Computed values

Sr2GaTaO6 (I4/m), ion: H, by: interstitial, directions: 3 by a learned potential (on structures that it relaxed and DFT didn't) → migration barrier for interstitial H in all three directions, by a learned potential 0.57 eV
pyrochlore Lu2V2O7, ion: H, by: interstitial, directions: 3 by a learned potential (on structures that it relaxed and DFT didn't) → migration barrier for interstitial H in all three directions, by a learned potential 0.56 eV
rhombohedral MgMnO3 (R-3), ion: H, by: interstitial, directions: 3 by a learned potential (on structures that it relaxed and DFT didn't) → migration barrier for interstitial H in all three directions, by a learned potential 0.849 eV